Computed values

formula  symmetry  functional  binding energy of the lowest singlet exciton by the Bethe-Salpeter equation [eV]  height of the first bright exciton above the lowest singlet [meV]  separation of the lowest singlet from the first that isn't dark [meV]  total oscillator strength of the first bright exciton [per nm³]  best-polarised oscillator strength of the first bright exciton [per nm³]  height of the lowest singlet exciton above the lowest triplet [meV]
Ti2O3(OH)2·2H2O  C2/m  the Bethe-Salpeter equation (on r²SCAN's bands)  1.269  191  0.000  3.10  9.3  28.0